Compound  Space group  Case  Functional  Remark  Result  lab value
tetragonal Bi2 Cu1 (101)  I4/mcm  8.8 Å film  GGA-PBEsol  -  nearest-neighbor distance averaged over all atoms 2.726 Å; separation of the film's two opposite outermost atomic planes 6.861 Å; smallest interatomic separation 2.537 Å  -
monoclinic N2 Si1 Zn1  Cm  under +3% of biaxial strain in the (11-20) plane (on the ordered crystal's own axes)  GGA-PBE  -  calculated largest spacing between adjacent energy levels near the Fermi level 0.293 eV; calculated occupied-unoccupied gap 0.293 eV  -
trigonal ordered Mg₀.₅Cd₀.₂₅Zn₀.₂₅O (112̄0)  P3m1  4.9 Å film  r2SCAN+D4  -  ionization potential 5.77 eV  -
ThCr2Si2-type BaFe₂As₂ (101)  -  11.4 Å film  GGA-PBE  doubtful  nearest-neighbor distance averaged over all atoms 2.502 Å; separation of the film's two opposite outermost atomic planes 10.22 Å; smallest interatomic separation 2.258 Å  -
defect chalcopyrite CdAl₂Te₄  -  Pb at the Al position (site 2 of 2), 1 in 10  DFT-LDA  doubtful  M_tot per cell 0.000 μ_B; maximum atom-resolved spin moment 0.000 μ_B  -
orthorhombic Pt1 Se4 Sn1  Imma  Fe at the Pt position, 1 in 4  revTPSS  doubtful: it includes the strain energy of another functional's geometry  energy of substitution 0.80 eV  -
1T-SnSe₂  P3̄m1  nanosheet, 3 layers  HSE06@PBE  -  calculated E_g^dir 1.519 eV  bulk SnSe2 (CdI2 type (C6), P-3m1): smallest direct gap 1.62 eV (direct transition, optical absorption)
monoclinic Al6 Ti1 W1  C2/m  -  GGA-PBE  -  V/N 15.4 Å^3/atom  -
Cu2ZnSnSe4  I-42m  S substituting for Se, 1 in 16  DFT-LDA  -  calculated largest spacing between adjacent energy levels near the Fermi level 0.344 eV; calculated occupied-unoccupied gap 0.000 eV  undoped Cu2ZnSnSe4 (kesterite): band gap 1.0 eV (direct)
Ta8N5  P4/mmm  Sb substituting for Ta (site 4 of 4), 6.25% Sb  GGA-PBEsol  -  DOS within ~0.4 eV of E_F 0.488 states/eV per atom  -
Cd3SSe2  Cm  As substituting for S (site 1 of 2), 1 in 6  PBEsol0  -  M_tot per cell 1 μ_B; maximum atom-resolved spin moment 0.309 μ_B  -
MgZnCl4  C2/m  sheet, 1 layer  PBE+D3  -  ionization potential 7.90 eV  -
rhombohedral Au5 Sn1  R32  -  GGA-PBE  doubtful  DOS within ~0.4 eV of E_F 0.245 states/eV per atom  -
trigonal Nb1 Re1 Si1  P31m  As at the Si position (6-fold site), 1 in 9  PET-OMAD-S (machine-learned potential)  -  energy of substitution 1.38 eV  -
half-Heusler YNiBi  -  neutral Y self-interstitial, 24-atom cell  GGA-PBE  doubtful: the moment doesn't fit the electron count, so bands are partly filled on this k-mesh  M_tot per cell 0.610 μ_B; maximum atom-resolved spin moment 0.051 μ_B  -
monoclinic Mg1 O3 Zn2  P2₁  neutral Zn vacancy (site 2 of 2), 24-atom cell, from the pure elements  PBEsol+D3  doubtful: it includes the strain energy of another functional's geometry  formation energy 5.92 eV  -
triclinic Al1 As1 Ga3 In2 P5  P1  -  DFT-LDA  -  formation energy from the elements -0.36 eV per atom  -
monoclinic Al1 Ga1 Ge1 O5  Pc  -  GGA-PBE  -  Voigt–Reuss–Hill shear modulus 62.70 GPa; aggregate Young's modulus Y (VRH) 158.8 GPa  -
δ′-Ti₂N (001)  -  11.0 Å film  GGA-PBEsol  -  nearest-neighbor distance averaged over all atoms 2.040 Å; separation of the film's two opposite outermost atomic planes 9.024 Å; smallest interatomic separation 2.005 Å  -
antifluorite Na₂S  -  -  GGA-PBE  -  lattice parameter along the a axis 6.559 Å; mass per unit volume 1.837 g/cc; nearest-neighbor distance averaged over all atoms 2.840 Å; smallest interatomic separation 2.840 Å  a = 6.526 Å (antifluorite), density 1.856 g/cm³ (C1)
Fe5Co2Ni3  P4/mmm  -  GGA-PBEsol  -  lattice parameter along the a axis 2.478 Å; length of lattice vector c 17.54 Å  -
chalcopyrite CuInTe₂ (110)  -  6.7 Å film  r²SCAN  -  ionization potential 5.02 eV  -
Ge2 Si2 Ta1 W1  -  (100) thin film, about 8 Å thick (on the ordered crystal's own axes), with Pt for the outermost Ge  PW91  -  workfunction 4.84 eV  -
wurtzite AlAs (101̄0)  P6₃mc  14.0 Å film  HSE03  -  ionization potential 5.66 eV  AlAs (F-43m): ionisation energy 6 eV